First-principles data

At the r²SCAN level, Ca2 Mg1 Sr3 in Cmmm, #65 shows a reflectivity (450 nm) of 52 %, a reflectivity (550 nm) of 61 %, a reflectivity (633 nm) of 69 % and a reflectivity (650 nm) of 69 %. At the r²SCAN level, CsZn2In2F7 in R32 shows a density of states effective mass for electrons of 2.9 mₑ, an effective density of states for electrons at room temperature of 1.3e+20 per cm³, an energy offset of the second conduction band from the first of 1.62 eV, a hole eff. mass of 0.71 mₑ, a valence-band density-of-states effective mass of 0.78 mₑ and an effective valence band density of states (300 K) of 1.7e+19 per cm³.